Calculated properties

When the neutral V_Pd defect in As1 Ba2 Pd6 Si1 (space group R3̄m) (30-atom cell, μi = μi(pure element)) is calculated with DFT-r2SCAN, the energy of formation is 0.94 eV.
We ran DFT-r2SCAN on the neutral V_Nb defect in Nb1 Si4 Ti1 (space group C2/m) (36-atom cell, μi = μi(pure element)) and found that its energy of formation is 1.84 eV.
We ran DFT (LDA) on the neutral V_As defect (site 2 of 5) in Al5 As5 In1 Sb1 (space group Cm) (36-atom cell, μi = μi(pure element)) (remark: doubtful: it includes the strain energy of another functional's geometry) and found that its energy of formation is 3.34 eV.
We ran DFT-HSE06 on the neutral Ag_Pd defect in Ag4 Ca1 Pd2 (space group I4/mmm) (28-atom cell, μi = μi(pure element)) (remark: doubtful: it includes the strain energy of another functional's geometry) and found that its energy of formation is 0.45 eV.
We ran DFT-PBEsol on the neutral V_O defect (next to 3 Ga and 1 Mg) in Ga4 Mg1 O8 Zn1 (space group C2/m) (28-atom cell, μi = μi(pure element)) and found that its energy of formation is 5.05 eV.
When the neutral Se_Mo defect (site 1 of 3) in Mo3 Nb1 S4 Se4 (space group Pmm2) (24-atom cell, μi = μi(pure element)) is calculated with PET-MAD-S 1.6 (machine-learned potential) (remark: doubtful: it includes the strain energy of another functional's geometry), the energy of formation is 5.65 eV.
We ran rVV10 on the neutral V_Sb defect (site 1 of 3) in As1 Sb3 Te3 (space group C2/m) (42-atom cell, μi = μi(pure element)) and found that its energy of formation is 1.50 eV.
We ran DFT-r2SCAN on the neutral Nᵢ defect in Al3 La3 Pd1 Si2 (space group P31m) (27-atom cell, μi = μi(pure element)) and found that its energy of formation is -1.81 eV.
We ran rSCAN on the neutral S_Se defect (site 2 of 2) in Pb7 S3 Se4 (space group C2/m) (42-atom cell, μi = μi(pure element)) (remark: doubtful: it includes the strain energy of another functional's geometry) and found that its energy of formation is 0.03 eV.
When a neutral Nb-on-Ta antisite (site 2 of 2) in TaNbAsP (space group Pc) (32-atom cell, from the pure elements) is calculated with DFT-HSE06 (remark: doubtful: it includes the strain energy of another functional's geometry), the energy of formation is -0.23 eV.
When a neutral Cu-on-Ge antisite in CuTiGe (space group P63mc) (36-atom cell, from the pure elements) is calculated with SOGGA (remark: doubtful: it includes the strain energy of another functional's geometry), the energy of formation is 1.26 eV.
We ran DFT-PBEsol on a neutral Al vacancy in In3AlAs2Sb2 (space group P1) (32-atom cell, from the pure elements) and found that its energy of formation is 2.77 eV.